Computed values

Within LDA, ordered InP0.5Sb0.5 [P3m1, no. 156] (+1.5% axial strain in the [0001] direction) is found to have a mean atomic volume of 29.4 Å³ per atom.